Computed values

Calculations on the gas-phase ligand exchange ScBr3 + Si2H6 → ScHBr2 + SiH3SiH2Br with collision-limit rate theory on ωB97M-V//ωB97X-D3(BJ) (remark: not checked against measurements; no saddle was found, and the real rate may be far lower) yield a log10 of an upper limit on the rate constant (cm³ molecule⁻¹ s⁻¹) at 100 °C in the high-pressure limit of -26.2, a log10 of an upper limit on the rate constant (cm³ molecule⁻¹ s⁻¹) at 200 °C in the high-pressure limit of -22.2, a log10 of an upper limit on the rate constant (cm³ molecule⁻¹ s⁻¹) at 300 °C in the high-pressure limit of -19.6 and a log10 of an upper limit on the rate constant (cm³ molecule⁻¹ s⁻¹) at 400 °C in the high-pressure limit of -17.8.
With collision-limit rate theory on r²SCAN-D4//ωB97X-D3(BJ), we obtain for the gas-phase protolysis IrCl(CO)3 + CH3OH → Ir(CH3O)(CO)3 + HCl (remark: the same calculation in ωB97M-V missed its lab check on rates; no saddle was found, and the real rate may be far lower) a log10 of an upper limit on the rate constant (cm³ molecule⁻¹ s⁻¹) at 100 °C in the high-pressure limit of -21.3, a log10 of an upper limit on the rate constant (cm³ molecule⁻¹ s⁻¹) at 200 °C in the high-pressure limit of -18.9, a log10 of an upper limit on the rate constant (cm³ molecule⁻¹ s⁻¹) at 300 °C in the high-pressure limit of -17.3 and a log10 of an upper limit on the rate constant (cm³ molecule⁻¹ s⁻¹) at 400 °C in the high-pressure limit of -16.2.
Calculations on the gas-phase ligand exchange InCp + AlCl3 → InCl + AlCpCl2 with collision-limit rate theory on ωB97M-V//ωB97X-D3(BJ) (remark: not checked against measurements; no saddle was found, and the real rate may be far lower; one step's saddle wasn't found in DFT) yield a log10 of an upper limit on the rate constant (cm³ molecule⁻¹ s⁻¹) at 100 °C in the high-pressure limit of -12.0, a log10 of an upper limit on the rate constant (cm³ molecule⁻¹ s⁻¹) at 200 °C in the high-pressure limit of -11.4, a log10 of an upper limit on the rate constant (cm³ molecule⁻¹ s⁻¹) at 300 °C in the high-pressure limit of -10.9 and a log10 of an upper limit on the rate constant (cm³ molecule⁻¹ s⁻¹) at 400 °C in the high-pressure limit of -10.6.
With collision-limit rate theory on r²SCAN-D4//ωB97X-D3(BJ), we obtain for the ligand redistribution TiI4(g) + AlH3(g) → TiHI3(g) + AlH2I(g) (remark: not checked against measurements; no saddle was found, and the real rate may be far lower; a second search found a slower path, over a saddle) a log10 of an upper limit on the rate constant (cm³ molecule⁻¹ s⁻¹) at 100 °C in the high-pressure limit of -11.3, a log10 of an upper limit on the rate constant (cm³ molecule⁻¹ s⁻¹) at 200 °C in the high-pressure limit of -10.4, a log10 of an upper limit on the rate constant (cm³ molecule⁻¹ s⁻¹) at 300 °C in the high-pressure limit of -9.9 and a log10 of an upper limit on the rate constant (cm³ molecule⁻¹ s⁻¹) at 400 °C in the high-pressure limit of -9.6.